First-principles data

Compound & Space group & System & Functional & Remark & Result \\
\hline
Nb-Mo-Ga compound NbMoGa$_6$ & P4/mmm, no. 123 & using the NbMoAl$_6$ cell parameters & DFT (PBEsol) & - & single-crystal elastic constant C13 75.71 GPa; single-crystal elastic constant C33 264.9 GPa; single-crystal elastic constant C44 79.45 GPa; maximum local spin moment 0.480 Bohr magnetons; ν$_{VRH}$ 0.278; v$_L$ (polycrystal) 5.276 km/s \\
lanthanum aluminum titanium oxide LaAlTiO$_5$ & C2/c, no. 15 & biaxial ε$_∥$ = +3%, (001) plane & DFT (PBEsol) & - & volume per atom 12.9 Å³/atom \\
Ta$_4$WSSe$_9$ & R3m, no. 160 & - & rVV10 & - & mean density of states in a window of roughly ±0.4 eV centred on E$_F$ 0.559 states/eV per atom \\
Ru-Mo-Ni-Al compound Ru$_2$MoNiAl$_4$ & P4mm, no. 99 & - & HSEsol & - & volume per atom 13.1 Å³/atom \\
NbHfPt2Se8 & C2/m & - & r2SCAN+rVV10 & - & E$_{form}$ -0.82 eV/atom \\
PbFI & - & nanosheet, uniaxially strained in-plane by -1%, normal to a shortest lattice vector & DFT (LDA) & - & lowest Γ-point phonon frequency excluding acoustic modes (imaginary reported as negative) 42.28 cm⁻¹ \\
Pt-Co-Ga compound PtCoGa & C2/m, no. 12 & - & TM & doubtful: it includes the strain energy of another functional's geometry & E$_{form}$ -0.39 eV/atom \\
magnesium titanium oxide MgTi$_2$O$_4$ & Cmcm, no. 63 & biaxial ε$_∥$ = +1.5%, (001) plane & DFT (r2SCAN) & - & volume per atom 10.0 Å³/atom \\
alpha-Sr$_2$VO$_4$ & - & - & DFT (PBEsol) & - & magnetic moment per atom 0.11 μB per atom \\
GeH2Br2 & C2/c & - & r2SCAN+D3(BJ) & - & average electron effective mass 0.61 m_0 \\
cesium yttrium thallium telluride CsY$_2$TlTe$_4$ & P$\bar{6}$m2, no. 187 & biaxial ε$_∥$ = -1.2%, (0001) plane & HSE12 & - & theoretical energy band gap 1.88 eV \\
Mn-Pd-Co compound MnPd$_2$Co & I4/mmm, no. 139 & - & DFT (PBEsol) & - & mean density of states in a window of roughly ±0.2 eV centred on E$_F$ 0.891 states/eV per atom; avg. Fermi velocity v$_F$ 2.847 10⁵ m/s; spin polarization near the Fermi level -48.80 %; modulus of rigidity (Hill average) 84.21 GPa; Young's modulus E in the Hill approximation 218.7 GPa; single-crystal elastic constant C11 243.8 GPa \\
Hf$_2$CN$_4$ & P$\bar{3}$m1, no. 164 & biaxial ε$_∥$ = +1%, (0001) plane & SCAN+rVV10 & - & hole effective mass (harmonic mean over directions) 1.196 m_0; total energy per atom referenced to zero strain 2.169 meV per atom; half-trace of the in-plane stress tensor (compression negative) 3.202 GPa \\
lithium strontium gold oxide LiSr$_2$AuO$_4$ & P4/mmm, no. 123 & biaxial ε$_∥$ = -1%, (001) plane & DFT (PBEsol) & - & hole effective mass (harmonic mean over directions) 1.255 m_0; total energy per atom referenced to zero strain 2.588 meV per atom; half-trace of the in-plane stress tensor (compression negative) -2.992 GPa \\
stannite Cu$_2$CdSiTe$_4$ & I$\bar{4}$2m, no. 121 & - & TASK & - & average electron effective mass 0.24 m_0 \\
TaTiNbW$_4$Cr & R$\bar{3}$m, no. 166 & R$\bar{3}$m-type order, 0% pairs of dissimilar atoms & hybrid DFT (HSE06) & - & theoretical energy band gap 0.00 eV \\